Simulation summary

OFR2 gives MnCu₂Al Heusler alloy (space group Fm-3m, no. 225) a total magnetic moment per atom of 0.9 Bohr magnetons per atom. In the lab, it shows a saturation moment per atom of 0.9 μB.
r2SCAN+rVV10 predicts that Ta₇V₆ (space group R-3m, no. 166) has a volume per atom of 16 Å³ per atom.
r2SCAN meta-GGA predicts that a neutral nitrogen self-interstitial in Ca₉In₄N (space group P-1, no. 2) (28-atom cell) has a density of states N(E) averaged over approximately EF ± 0.4 eV of 0.559 states/eV per atom.
PBEsol+D3 predicts that an isolated sheet of CdClI (space group P2₁/m, no. 11) (3 layers) has an electron affinity (EA) of 3.9 eV.